crystal; symmetry; theory; result
AsNO; Cc; r²SCAN; "Hill-averaged shear modulus GH 28.79 GPa; Young's modulus E in the Hill approximation 71.23 GPa; isotropic Poisson ratio (VRH) 0.237; polycrystalline longitudinal sound velocity 4.639 km/s; polycrystalline shear wave velocity 2.723 km/s"
PdNi2Al; P4/mmm, no. 123; PET-OMat-S (machine-learned potential); "Hill-averaged shear modulus GH 66.22 GPa; Young's modulus E in the Hill approximation 176.9 GPa; elastic tensor component C11 224.4 GPa; elastic tensor component C12 171.8 GPa; elastic tensor component C13 146.8 GPa; elastic tensor component C33 234.8 GPa"